[rev-vdW-DF2 on r2SCAN+rVV10 geometries] single Mn atom on a pristine 2D GaS sheet, one monolayer thick and freestanding (remark: not checked against measurements; a trap on the path costs more to leave; assumes that the spin changes freely): penetration barrier through the sheet from the landing site = 0.17 eV
[r2SCAN+rVV10] one Au atom on free-standing monolayer 1H-WS2 with two neighbouring S vacancies in the upper face (remark: not checked against measurements): activation energy for passing through the sheet from above, starting from the landing site = 5.71 eV, E_b(bottom→top) through the sheet, referenced to the landing site = 3.57 eV
[rev-vdW-DF2 on r2SCAN+rVV10 geometries] isolated W atom on suspended graphene with a 555-777 reconstructed double vacancy (remark: not checked against measurements; assumes that the spin changes freely): penetration barrier through the sheet from the landing site = 2.72 eV
[rev-vdW-DF2 on r2SCAN+rVV10 geometries] Bi adatom on free-standing 1L 1H-MoTe2 with one V_Mo point defect (remark: not checked against measurements; a trap on the path costs more to leave; leaving the opening costs more): penetration barrier through the sheet from the landing site = 1.22 eV
[rev-vdW-DF2 on r2SCAN+rVV10 geometries] lone gallium atom on a free-standing one-layer 1H-MoSe2 membrane with one vacant Se column (two Se atoms missing) (remark: not checked against measurements): penetration barrier through the sheet from the landing site = 2.40 eV
[r2SCAN+rVV10] one Rh atom on free-standing pristine monolayer h-BN, at 2% biaxial tension (remark: not checked against measurements): penetration barrier through the sheet from the landing site = 5.67 eV
[rev-vdW-DF2 on r2SCAN+rVV10 geometries] Pd adatom on a free-standing 1H-MoS2 monolayer with a nearest-neighbour S divacancy in the top layer (remark: not checked against measurements): activation energy for passing through the sheet from above, starting from the landing site = 4.55 eV, E_b(bottom→top) through the sheet, referenced to the landing site = 2.87 eV
[rev-vdW-DF2 on r2SCAN+rVV10 geometries] one Cs atom on free-standing graphene with a divacancy whose 4 rim atoms are replaced by O (remark: not checked against measurements): penetration barrier through the sheet from the landing site = 5.79 eV
[rev-vdW-DF2 on r2SCAN+rVV10 geometries] one Mn atom on free-standing graphene with a single C vacancy, at 6% biaxial tension (remark: not checked against measurements; leaving the opening costs more): penetration barrier through the sheet from the landing site = 0.86 eV
[rev-vdW-DF2 on r2SCAN+rVV10 geometries] one gold atom on an unsupported, defect-free monolayer of 1H-MoS2 (remark: not checked against measurements): penetration barrier through the sheet from the landing site = 6.19 eV
[rev-vdW-DF2 on r2SCAN+rVV10 geometries] Pt adatom on free-standing graphene with a divacancy (remark: not checked against measurements; leaving the opening costs more): penetration barrier through the sheet from the landing site = 0.18 eV
[rev-vdW-DF2 on r2SCAN+rVV10 geometries] one Pd atom on free-standing pristine monolayer GaS (remark: not checked against measurements; a trap on the path costs more to leave): penetration barrier through the sheet from the landing site = 0.48 eV
[HSE06+rVV10 on r2SCAN+rVV10 geometries] Cr adatom on free-standing 1H-WS2 monolayer with a WS_3 vacancy cut from the upper face, one W removed with three of its S neighbours (remark: not checked against measurements; leaving the opening costs more): activation energy for passing through the sheet from above, starting from the landing site = 0.13 eV, E_b(bottom→top) through the sheet, referenced to the landing site = 0.06 eV
[RPBE on r2SCAN+rVV10 geometries] free-standing defect-free graphene with one Mo adatom, at 4% biaxial tensile strain (remark: not checked against measurements; assumes that the spin changes freely): penetration barrier through the sheet from the landing site = 4.93 eV
[RPBE on rev-vdW-DF2 geometries] one cadmium atom on an unsupported, defect-free monolayer of 1H-TaS2 (remark: not checked against measurements): penetration barrier through the sheet from the landing site = 4.45 eV
[HSE06+rVV10 on r2SCAN+rVV10 geometries] one Mg atom on free-standing monolayer h-BN with a single B vacancy (remark: not checked against measurements; leaving the opening costs more): penetration barrier through the sheet from the landing site = 1.35 eV
[r2SCAN+rVV10] lone Li atom on free-standing graphene with a triangular tetravacancy (central C and its three neighbours missing) singly H-terminated at its 6 rim sites (remark: not checked against measurements): penetration barrier through the sheet from the landing site = 0.64 eV
[RPBE on r2SCAN+rVV10 geometries] one Sc atom on ideal, vacancy-free freestanding monolayer graphene (remark: not checked against measurements; assumes that the spin changes freely): penetration barrier through the sheet from the landing site = 6.65 eV
[r2SCAN+rVV10] one silver atom on free-standing monolayer 1H-WS2 with a vacancy of one tungsten and all its six sulfur neighbours (remark: not checked against measurements; the empty opening is metastable; the atom falls into the opening, which then holds it; leaving the opening costs more): penetration barrier through the sheet from the landing site = 0.00 eV
[r2SCAN+rVV10 on rev-vdW-DF2 geometries] one gallium atom on an unsupported, defect-free monolayer of 1H-TaS2 (remark: not checked against measurements; noisy, as this method makes the sheet falsely magnetic): penetration barrier through the sheet from the landing site = 4.78 eV
[r2SCAN+rVV10 on rev-vdW-DF2 geometries] lone indium adatom on suspended monolayer 1H-TaS2 with one oxygen dopant replacing an S atom of the upper face (remark: not checked against measurements; noisy, as this method makes the sheet falsely magnetic): activation energy for passing through the sheet from above, starting from the landing site = 5.22 eV, E_b(bottom→top) through the sheet, referenced to the landing site = 5.06 eV
[rev-vdW-DF2 on r2SCAN+rVV10 geometries] single calcium adatom on suspended monolayer HfSe2 (1T polytype) without defects (remark: not checked against measurements; may not be converged): penetration barrier through the sheet from the landing site = 3.95 eV
[HSE06+rVV10 on r2SCAN+rVV10 geometries] isolated Cr atom on defective free-standing ML 1H-WSe2 (one V_Se, upper Se sublayer) (remark: not checked against measurements; assumes that the spin changes freely): activation energy for passing through the sheet from above, starting from the landing site = 3.77 eV, E_b(bottom→top) through the sheet, referenced to the landing site = 2.15 eV
[HSE06+rVV10 on r2SCAN+rVV10 geometries] isolated Nb atom on defective free-standing ML 1H-WS2 (one V_S, upper S sublayer) (remark: not checked against measurements; from below, a trap on the path costs more to leave): activation energy for passing through the sheet from above, starting from the landing site = 4.96 eV, E_b(bottom→top) through the sheet, referenced to the landing site = 1.94 eV